DFT results

BeNi₉Ta₂ (space group P4/mmm) / DFT (r2SCAN) / theoretical band gap 0.00 eV
Zn(0001) contact to monolayer α-In₂Se₃ (octahedral In down) / r2SCAN+rVV10 with HSE06 band edges (remark: this method failed a lab check: a barrier's change between two contacts, against spectra) / n-type Schottky barrier -0.531 eV / p-type Schottky barrier 2.07 eV
film of α-BiTaO₄(010) on orthorhombic Ta₃N₅(001), fit 2 / r2SCAN+rVV10 / work of interfacial separation 1.49 J m-2 / shortest distance across the interface 1.97 Å / interface dipole -0.934 eV
V3GaC (space group Pnma) / DFT (r2SCAN) / theoretical density 6.36 g/cm³ / decomposition energy ΔE_d (compound minus competing phases) 96 meV/atom / atomization energy per atom 5.30 eV per atom / total density of states (TDOS) at E_F 0.33 per eV per atom
film of cubic NbN(100) on tetragonal K₂UO₄(001) / r2SCAN+rVV10 (remark: this method failed a lab check: work of separation) / work of interfacial separation 0.787 J m-2
tetragonal SrHBr(001)/cubic PbS(100) interface, fit 2 / r2SCAN+rVV10 with HSE06 band edges / valence band lineup (film measured from the substrate) -2.55 eV / conduction band lineup (film measured from the substrate) 1.78 eV
NiMgSi₂ (space group P2₁/m) / DFT (r2SCAN) / modulus of rigidity (G) 48 GPa / Young's modulus E 126 GPa
film of orthorhombic Ta₅B₆(010) on orthorhombic Ag₂O₃(110) / r2SCAN+rVV10 / shortest distance across the interface 1.26 Å
film of tetragonal SmSF(001) on cubic BP(110) / r2SCAN+rVV10 / work of interfacial separation 0.256 J m-2 / shortest distance across the interface 1.98 Å / interface dipole -0.577 eV
BaLa on amorphous Al2O3 / r2SCAN with HSE06 band edges (remark: a learned potential made the glass; doubtful) / p-type Schottky barrier 5.14 eV
film of cubic Nb₃Sn(111) on rhombohedral Sb₂Te₃(0001) / r2SCAN+rVV10 (remark: this method failed a lab check: work of separation) / work of interfacial separation 2.61 J m-2
polar orthorhombic hafnia-structured HfO₂(210) covered by Rh(001) / r2SCAN+rVV10 / interface distance d_int 1.67 Å
Sn on InP(001) / r2SCAN with HSE06 band edges (remark: this method failed a lab check: a barrier's change between two contacts on one III–V crystal; this method failed a lab check: a barrier's change between two nitrides or other such compounds on Si or Ge) / n-type Schottky barrier 0.270 eV / p-type Schottky barrier 1.07 eV; vs lab value: Sn on InP: Schottky barrier for electrons 0.35 eV (single crystal, (110) face, n-type, clean UHV-cleaved surface, I-V)
Fd-3m PrPt2(110) on Pnma YF3(010) / r2SCAN+rVV10 with HSE06 band edges (remark: this method failed a lab check: a barrier's change between two metals on one substrate; 4f levels left out) / n-type Schottky barrier 3.43 eV / p-type Schottky barrier 6.89 eV
In₀.₉₃₇₅Al₀.₀₆₂₅As₀.₈₇₅Sb₀.₁₂₅/In₀.₆₈₇₅Al₀.₂₅Ga₀.₀₆₂₅As₀.₆₈₇₅Sb₀.₃₁₂₅ interface on GaSb(001) / HSE06+SOC / conduction band lineup (second layer measured from the first layer) 0.364 eV / valence band lineup (first layer measured from the second layer) -0.0352 eV / theoretical band gap E_g of the first layer 0.250 eV / theoretical band gap E_g of the second layer 0.579 eV
Fm-3m Au(111) on R-3m LaCuO2(01-12) / r2SCAN+rVV10 (remark: this method failed a lab check: work of separation) / work of interfacial separation 1.00 J m-2
Fm-3m PbSe(100) on Fm-3m MgSe(100) / r2SCAN+rVV10 / work of interfacial separation 0.383 J m-2 / shortest distance across the interface 2.87 Å / interface dipole -0.113 eV
Ru(10-10) contact to monolayer MoSSe (S side down) / r2SCAN+rVV10 / rigid work of separation 1.75 J m-2 / vertical distance between the monolayer and the surface 2.08 Å / contact work function 4.84 eV / vacuum level shift on adding the 2D layer -0.565 eV
film of hexagonal ScAl₃C₃(0001) on cubic ZnFe₂O₄(111) / r2SCAN+rVV10 / work of interfacial separation 3.34 J m-2 / shortest distance across the interface 1.48 Å / interface dipole -3.35 eV
NASICON-type AgHf₂P₃O₁₂ (01-12) surface / DFT (r2SCAN) (remark: may be polar) / surface energy σ 1.07 J m-2
face-centered cubic Ag(100)/cubic K₂SiF₆(111), fit 2 / r2SCAN+rVV10 with HSE06 band edges (remark: this method failed a lab check: a barrier's change between two metals on one substrate) / n-type Schottky barrier 4.04 eV / p-type Schottky barrier 6.16 eV
wurtzstannite CdCu₂GeS₄, partner: Ag(111), face: (2 1 0) / r2SCAN+rVV10 / work of adhesion to Ag(111) (r2SCAN+rVV10) 1.14 J m-2
film of rhombohedral NaBiO₃(0001) on cubic Si(110) / r2SCAN+rVV10 / work of interfacial separation 4.64 J m-2 / shortest distance across the interface 1.57 Å / interface dipole -1.54 eV
In₀.₁₈₇₅Al₀.₇₅Ga₀.₀₆₂₅As₀.₁₈₇₅P₀.₈₁₂₅/GaP₀.₁₈₇₅As₀.₈₁₂₅ interface on GaAs(001) / HSE06+SOC / conduction band lineup (second layer measured from the first layer) 0.152 eV / valence band lineup (first layer measured from the second layer) -0.705 eV / theoretical band gap E_g of the first layer 2.01 eV / theoretical band gap E_g of the second layer 1.46 eV
film of hexagonal NbN(10-10) on rhombohedral LaCuO₂(01-12), fit 2 / r2SCAN+rVV10 (remark: this method failed a lab check: work of separation) / work of interfacial separation 1.07 J m-2
hexagonal PtSn(10-10)/trigonal La₂O₂Se(01-11) / r2SCAN+rVV10 with HSE06 band edges (remark: this method failed a lab check: a barrier's change between two metals on one substrate) / n-type Schottky barrier 1.68 eV / p-type Schottky barrier 1.58 eV
amorphous Zr0.6Y0.4O1.8 on 4H-SiC / r2SCAN with hybrid band edges (remark: a learned potential made the glass) / valence band offset (barrier for holes) 2.19 eV
Fm-3m TiN(100) on Pa-3 ZnSe2(100) / r2SCAN+rVV10 (remark: this method failed a lab check: work of separation) / work of interfacial separation 0.995 J m-2
Zn0.4375Cd0.5625Se/Cd0.4375Mg0.5625S0.625Se0.0625Te0.3125 on InP(001) / HSE06+SOC / conduction band lineup (second layer measured from the first layer) 0.475 eV / valence band lineup (first layer measured from the second layer) -0.00458 eV / theoretical band gap E_g of the first layer 1.68 eV / theoretical band gap E_g of the second layer 2.15 eV
P63/mmc Lu(10-10) on P63/mmc YCuO2(10-10) / r2SCAN+rVV10 with HSE06 band edges (remark: this method failed a lab check: a barrier's change between two metals on one substrate) / n-type Schottky barrier 1.61 eV / p-type Schottky barrier 2.32 eV
P63/mmc Zr(10-11) on Fd-3m MgAl2O4(110), fit 2 / r2SCAN+rVV10 (remark: this method failed a lab check: work of separation) / work of interfacial separation 2.10 J m-2
cubic NiAl(110)/tetragonal GeO₂(110) / r2SCAN+rVV10 with HSE06 band edges (remark: this method failed a lab check: a barrier's change between two metals on one substrate) / n-type Schottky barrier 0.607 eV / p-type Schottky barrier 3.14 eV